DFT results

Crystal, Space group, System, measured, Functional, Electron affinity χ [eV]
Ga4SbAs3(210) slab, #215, "top layer a half layer of SbAs, then Ga, from the bulk band edges", -, HSE, 4.3
Cd2SeS(110) slab, #122, "top layer Cd2SeS, then Cd2SeS, from the bulk band edges", -, HSE, 4.7
RbO3(001) slab, #14, "top layer O, then O and Rb, from the bulk band edges", -, r²SCAN, 3.7
CuAlTeSe(101) slab, #24, "top layer Se, then Al, from the bulk band edges", -, HSE, 4.0
Ca2ScTaN4, P2/m, "(31-1) surface, ending in Ca2ScTaN4 over Ca2ScTaN4, from the bulk band edges", -, r²SCAN, 2.7
C18H36La2O18S6(01-1) slab, #2, "top layer H (out of CH2), then O, H (out of H2S), a half layer of H, HS (out of H2S), CH (out of CH2) and CO, from the bulk band edges", -, r2SCAN+rVV10, 1.5
alpha-cristobalite SiO2(100) slab, -, "top layer O, then Si, from the bulk band edges", "SiO2 (amorphous): electron affinity 0.9 eV (300 K, approximate)", r²SCAN, 3.0
BaFe4InO7(001) slab, #4, "top layer O, then Fe, O and Fe, from the bulk band edges", -, HSE, 3.7
Lu2TiO5, Pnma, "(001) surface, ending in LuO over O, from the bulk band edges", -, r²SCAN, 2.0
SnSi2O6, C2/c, "(11-1) surface, ending in O over Si, from the bulk band edges", -, HSE, 4.4
Sn2Se3S(10-1) slab, #2, "top layer 2 Se (out of Sn2Se3), then Sn2Se (out of Sn2Se3) and S, from the bulk band edges", -, r2SCAN+rVV10, 5.9
CsLa2CuSe4(001) slab, #63, "top layer a half layer of CsCuSe, then Se, from the bulk band edges", -, r2SCAN+rVV10, 3.3